Computed values

Calculations on cubic Nb3Sn with WC yield an electronic DOS in a window of about ±0.4 eV centered on the Fermi energy of 1.184 states/eV per atom. Calculations on a (11-20)-oriented Hg3Se2Te2Zn surface (R3m) (t_film = 6.6 Å) with HISS yield an EA of 4.00 eV. With r2SCAN, we obtain for a (101)-oriented RhSb2Ti5 surface (I4/mcm) (t_film = 9.2 Å) an electronic DOS in a window of about ±0.2 eV centered on the Fermi energy of 1.110 states/eV per atom. Calculations on CoGeTi (Pnma) with PET-OMat-S (machine-learned potential) yield a polycrystalline shear modulus in the Voigt-Reuss-Hill approximation of 73.30 GPa, a Hill-averaged Young's modulus of 190.1 GPa, a highest Γ-point phonon frequency of the simulation cell of 308.8 cm^-1, a Poisson's ratio (Voigt–Reuss–Hill average) of 0.296, an isotropic aggregate VP of 5.951 km/s and a speed of sound (shear waves, polycrystal) of 3.201 km/s. Calculations on a (10-10)-oriented AlAuCa surface (P-62m) (t_film = 18.5 Å) with r2SCAN yield a work function of 2.66 eV. With SOGGA11, we obtain for Sr9Al8SnSi18 (C2/m) (far pair) an electronic DOS in a window of about ±0.4 eV centered on the Fermi energy of 0.220 states/eV per atom. Calculations on the O_{C} defect in AlCV2 MAX phase (1 out of 8) with LAK yield an electronic DOS in a window of about ±0.4 eV centered on the Fermi energy of 0.547 states/eV per atom. With HSE06, we obtain for the neutral Vac_{Ag} defect in AgBa2CoN (P4/mmm) (30-atom supercell) an electronic DOS in a window of about ±0.4 eV centered on the Fermi energy of 0.427 states/eV per atom. Calculations on a (110)-oriented N5Nb2TiZr2 surface (I4mm) (t_film = 4.4 Å) with HSE06 yield a theoretical energy gap of 0.00 eV. With mBEEF, we obtain for Si substituting for As (site 3 of 3) in Al5BN3As3 (P3m1) (1 in 12) (remark: doubtful: it includes the strain energy of another functional's geometry) a substitution energy E_sub of 1.20 eV. Calculations on the Mg_{Nb} defect (site 2 of 2) in IrNb (Pmma) (1 out of 12) with LDA (remark: doubtful: it includes the strain energy of another functional's geometry) yield a substitution energy E_sub of 0.77 eV. Calculations on La3LuTe2SeS (Pm) with LDA (remark: doubtful: it includes the strain energy of another functional's geometry) yield a heat of formation of -1.77 eV per atom. With HSE06+D3(BJ), we obtain for S2Sb6Se2Te5 (C2/m) a theoretical maximum gap around the Fermi energy of 0.365 eV and a theoretical HOMO-LUMO gap of 0.365 eV. With PBE0, we obtain for Au2S5SeTh2Tl2 (Amm2) (remark: doubtful: it includes the strain energy of another functional's geometry) a mixing energy relative to ThTlAuSe3 and ThTlAuS3 in the Cmcm structure of 2.933 meV atom⁻¹. Calculations on the neutral Ni_{Ir} defect in IrNi5 (P-62m) (supercell of 36 atoms, under iridium-rich conditions) with PBEsol yield a defect formation energy of 0.03 eV. Calculations on the Al_{Sn} defect in Rh2SnY (I4/mmm) (1 out of 8) with r2SCAN yield a substitution energy E_sub of -0.32 eV. Calculations on Ru2WZn (P4/mmm) with vdW-DF3-opt1 yield an electronic DOS in a window of about ±0.2 eV centered on the Fermi energy of 0.532 states/eV per atom and an average band velocity magnitude at EF of 3.848 10⁵ m/s. Calculations on the (10-10) surface of La3RhPt2Sn3 (P-62m) (19.7 Å film) with HSE06 yield a theoretical energy gap of 0.00 eV. Calculations on MoRu2Ni (P4/mmm) with mBEEF yield an electronic DOS in a window of about ±0.4 eV centered on the Fermi energy of 0.717 states/eV per atom. Calculations on a (110)-oriented CHfN2Nb2 surface (I4mm) (t_film = 8.9 Å) with HSE06 yield an electronic DOS in a window of about ±0.2 eV centered on the Fermi energy of 0.232 states/eV per atom. Calculations on a (100)-oriented BeMgO4Zn2 surface (I-42m) (t_film = 4.4 Å) with PBEsol yield a surface energy γ of 2.69 J m-2. With HSE06, we obtain for the Ge_{I} defect in CsIO3 (Pmn2_1) (1 out of 6) a length of lattice vector a of 6.616 Å, a lattice parameter b of 4.815 Å, a c of 6.776 Å, an average of the 3 shortest interatomic distances from the doping site of 1.704 Å and a relative variation of the volume per atom of 1.354 %. Calculations on a (100)-oriented film of CuRh2W (film thickness ca. 8 Å, Miller indices {110} referred to the underlying tetragonal lattice) with BEEF-vdW yield a work function of 5.03 eV. Calculations on a (11-20)-oriented OSrTeZn surface (P6_3mc) (t_film = 8.3 Å) with PBEsol yield a surface energy γ of 0.49 J m-2. Calculations on the Re_{W} defect in HfSiW (Pnma) (1 out of 8) with r2SCAN yield an electronic DOS in a window of about ±0.4 eV centered on the Fermi energy of 0.415 states/eV per atom. Calculations on the (10-10) surface of Fe2Rh3Cu (P-3m1) (3.6 Å film) with r2SCAN yield a theoretical energy gap of 0.00 eV. With PBEsol, we obtain for Ta substituting for Nb in NbMoRuC (P-6m2) (1 in 8) an electronic DOS in a window of about ±0.4 eV centered on the Fermi energy of 0.605 states/eV per atom. Calculations on LaP2Sb (Cm) with HSE06 yield a theoretical HOMO-LUMO gap of 0.000 eV. With optPBE-vdW, we obtain for RhAsP (P21/c) a theoretical energy gap of 0.59 eV. With HSE06, we obtain for a (001)-oriented Fe2Ir surface (Cmcm) (t_film = 4.0 Å) (remark: not the ground state) an electronic DOS in a window of about ±0.2 eV centered on the Fermi energy of 0.499 states/eV per atom, a spin polarization around the Fermi energy of -26.75 % and a largest local spin magnetic moment μ_spin of 3.364 Bohr magnetons. Calculations on the neutral Vac_{Nb} defect (site 4 of 4) in Nb2P3Ta (Cm) (relative to the pure elements, supercell of 48 atoms) with N12 (remark: doubtful: it includes the strain energy of another functional's geometry) yield a defect formation energy of 5.69 eV. With r2SCAN, we obtain for Ca2MgGa3Al4 (P-4m2) a length of lattice vector a of 4.282 Å and a c of 11.25 Å.